Simulation summary

Crystal & Space group & Method & Calculated layer band gap [eV] \\
\hline
MgMnCl6 & C2 & HSE06 & 2.39 \\
hafnium nitride bromide & R-3m & HSE06 & 3.02 \\